DFT results

[DFT-LDA] WNi2Cu (space group P4/mmm): elastic constant C13 = 230.2 GPa, elastic constant C33 = 303.2 GPa, elastic constant C44 = 168.9 GPa, Poisson's ratio (Hill average) = 0.325, longitudinal speed of sound in a polycrystal = 5.559 km/s, transverse speed of sound in a polycrystal = 2.831 km/s
[r2SCAN meta-GGA] ordered Sr0.5Ca0.5N2 (space group C2), Ba_Sr center, substitution level 1/4: substitution energy = 0.16 eV
[r2SCAN meta-GGA] ordered Sc0.75Ga0.25N (space group C2/m), Ge_Ga center, substitution level 1/4: substitution energy = 1.67 eV
[DFT (PBEsol)] Na2CdPbO4 (space group P2/m), Bi_Pb center, substitution level 1/4 (remark: doubtful): net spin moment of the cell = 0.161 μB, largest spin moment on one atom = 0.030 μB
[MS-PBEl] kotulskite (PdTe) (space group P63/mmc), Ir substituting for Pd, 1 in 16: density of states within about 0.4 eV of the Fermi level = 0.508 states/eV per atom
[DFT-LDA] Hf3WO8 (space group P2), neutral V_O center (site 1 of 4), 24 atoms/cell: density of states within about 0.4 eV of the Fermi level = 0.403 states/eV per atom
[rVV10] Nb2WCrC2 (space group P4mm), neutral Nb_W center, 24 atoms/cell: density of states within about 0.4 eV of the Fermi level = 0.504 states/eV per atom
[SevenNet-l3i5 (machine-learned potential)] BaCa2Ag3O6 (space group C2/m): volume = 15.6 Å³/atom